low quartz (silicon(IV) oxide), pair made of Zr replacing Si and interstitial O, charge +2, spin 1, about C1 symmetry, nucleus: O with 1 Si at 1.62 Å and 1 Zr at 1.94 Å, 2.62 Å from the atom with the most spin by r2SCAN on HSE06 geometries (remark: in a test radical the isotropic part was over 25% off the all-electron value) → ¹⁷O hyperfine coupling (Axx + Ayy + Azz)/3 -4.89 MHz, anisotropic ¹⁷O hyperfine coupling constant b (A∥ = a + 2b) -3.21 MHz
amorphous InGaZnO4, O atom (neighbours Ga at 1.81 Å (which has 4 O), Ga at 1.86 Å (4 O), In at 2.23 Å (6 O); 2.62 Å from the defect) at an O vacancy (charge +2; the missing O was bonded to 1 In, 1 Ga and 2 Zn; nearest metals Zn at 1.9 Å, Ga at 2.1 Å, Zn at 2.5 Å, In at 3.0 Å and Ga at 3.1 Å) by LAK ΔSCF on r2SCAN geometries (remark: not checked against measurements; a learned potential made the glass; without the cell's charged background, about 0.2 eV higher per unit of positive charge) → ΔEB(O 1s) with respect to the pristine-film O average 0.58 eV